Simulation summary

According to r²SCAN, monoclinic Al7P6Sb (Cm, no. 8) (uniaxial ε_[010] = +1.5%, ε_⊥ = 0) has a hole conductivity effective mass (directional harmonic mean) of 0.370 m_e, an E_strained − E_unstrained of 2.338 meV atom⁻¹ and a σ (uniaxial, tension positive) of 2.304 GPa.
At the HSE06+D3(BJ) level, trigonal ordered Hf0.5Zr0.5NbN2 (P3m1, no. 156) (keeping the HfZrRu2N4 lattice) shows a DOS within ~0.2 eV of E_F of 0.251 states/eV per atom.